Computed values

Q: What does optB88-vdW give for Ge1 O7 Si1 Sn1 Zr1 [P1] (remark: doubtful)?
A: The hole eff. mass (directional harmonic avg.) is 2.056 m_0.